When a V_In^{0} center (site 2 of 5) in In5GaN6 (P3m1) (calculated in a cell of 36 atoms) is calculated with DFT-PBE, the calculated electronic gap between occupied and empty levels is 0.000 eV. We ran PBE+D3(BJ) on a H_i^{0} center in NiBrI (R3m) (calculated in a cell of 24 atoms) and found that its calculated electronic gap between occupied and empty levels is 0.130 eV. When a neutral Sb vacancy (site 4 of 7) in Ga4Al3Sb7 (Cm) (42-atom cell) is calculated with PW91, the calculated electronic gap between occupied and empty levels is 0.000 eV. When a V_As^{0} center in GaAs (Cmc21) (biaxial ε∥ = +1% on (10-10), 32 atoms/cell) is calculated with DFT-PBEsol, the calculated electronic gap between occupied and empty levels is 0.000 eV.